Simulation summary

At the transition-state theory on HSE06-D3(BJ)//r2SCAN+rVV10 level, the etch step (*O)3SiF + HF(g) → (*O)2SiF2 + *OH (HF breaking the Si-O back bond) on α-cristobalite SiO2(101) surface with a coverage of 4.9 F/nm² (1.63 nm² cell) (remark: r2SCAN+rVV10 missed its lab check on barriers) shows a log10 of the rate of passage through the TS in s⁻¹ per free site from the gas-phase reactant at 1 Torr and 25 °C of -14.9, a log10 of the rate of passage through the TS in s⁻¹ per free site from the gas-phase reactant at 1 Torr and 250 °C of -7.5, a log10 of the rate of passage through the TS in s⁻¹ per free site from the gas-phase reactant at 1 Torr and 600 °C of -3.4 and a log10 of the rate constant in s⁻¹ for reaction from the adsorbed state at 25 °C of -7.5.
According to transition-state theory on HSE06-D3(BJ)//r2SCAN+rVV10, the reaction SiF4(g) → SiF3* + F* (dissociative adsorption; the two halves go to the two atoms of one dimer) at whichever two nearby dimer atoms give the lowest path (bare Si and bare Si) on bare Si(001)-2×1 surface (2.36 nm² cell) (remark: r2SCAN+rVV10 missed its lab check on barriers) has a log rate (base 10, s⁻¹ per free site) with the gas at 1 Torr as the initial state, at 400 °C of 0.9, a log rate (base 10, s⁻¹ per free site) with the gas at 1 Torr as the initial state, at 600 °C of 1.3, a log rate (base 10, s⁻¹ per free site) with the gas at 1 Torr as the initial state, at 800 °C of 1.5, a log rate (base 10, s⁻¹ per free site) with the gas at 1 Torr as the initial state, at 1000 °C of 1.7, a log10 of the rate constant in s⁻¹ from the adsorbed state at 400 °C of 8.1 and a log10 of the rate constant in s⁻¹ from the adsorbed state at 600 °C of 8.9.
At the transition-state theory on ωB97M-V//r2SCAN+rVV10 level, the reaction GaCl3(g) + H* → GaCl2* + HCl(g) (exchange with a surface group; the two bonds swap partners) at a surface Ge atom on H-terminated Ge(001)-(2×1) (2.56 nm² cell) (remark: not checked against measurements; a lower path may exist) shows a log rate (base 10, s⁻¹ per free site) with the gas at 1 Torr as the initial state, at 300 °C of -3.3, a log rate (base 10, s⁻¹ per free site) with the gas at 1 Torr as the initial state, at 400 °C of -2.5, a log rate (base 10, s⁻¹ per free site) with the gas at 1 Torr as the initial state, at 500 °C of -1.8, a log10 of the rate constant in s⁻¹ from the adsorbed state at 300 °C of 1.2, a log10 of the rate constant in s⁻¹ from the adsorbed state at 400 °C of 3.0 and a log10 of the rate constant in s⁻¹ from the adsorbed state at 500 °C of 4.4.
At the transition-state theory on HSE06-D3(BJ)//r2SCAN+rVV10 level, the etch step (*Ge)2(*GeH)SiH + Cl2(g) → (*Ge)2SiHCl + *GeHCl (Cl2 breaking the Si-Ge dimer bond) on Si0.5Ge0.5(100)-(2×1), with one H on each dimer atom (at a site where one Si atom starts bonded to H at 1.49, Ge at 2.38, Ge at 2.39, Ge at 2.44 Å, 1.22 nm² cell) (remark: r2SCAN+rVV10 missed its lab check on barriers; a lower path may exist; one random arrangement of the alloy) shows a lg(r/s⁻¹) per free surface site at 25 °C, starting from the gas at a pressure of 1 Torr of -1.9, a lg(r/s⁻¹) per free surface site at 250 °C, starting from the gas at a pressure of 1 Torr of 0.2, a lg(r/s⁻¹) per free surface site at 600 °C, starting from the gas at a pressure of 1 Torr of 1.5, a log10 of the rate constant (s⁻¹) from the adsorbed state at 25 °C of 4.3, a log10 of the rate constant (s⁻¹) from the adsorbed state at 250 °C of 7.8 and a log10 of the rate constant (s⁻¹) from the adsorbed state at 600 °C of 9.7.